Simulation summary

Crystal & Space group & Case & Theory & Remark & Total net spin on hafnium atoms [electrons] & Total net spin on oxygen atoms [electrons] & Total net spin on sulfur atoms [electrons] & Total net spin on yttrium atoms [electrons] \\
\hline
monoclinic HfO2 & P21/c & S on O's site next to Y on Hf's site, charge 0, spin 1/2, on the O site with 3 Hf at a mean 2.08 Å, about C1 symmetry & HSE & this charge is never the stable one & 0.00 & 0.42 & 0.56 & 0.02 \\